First-principles data

CdFI2Tl in P21/m, monoclinic by DD-PBE0 → calculated band gap 3.64 eV
TiTeHI in R3m by HSE06+D3 → volume 20.4 Å³/atom
KRbSnZn in P21/m, monoclinic, ε_biax = +3.6% in the (001) plane, all other strains zero by DFT-r2SCAN → lowest optical phonon at the zone centre (negative if imaginary) 37.75 cm⁻¹
Ba2Zn2SnAs in P-6m2 by DFT-r2SCAN → formation energy -0.70 eV/atom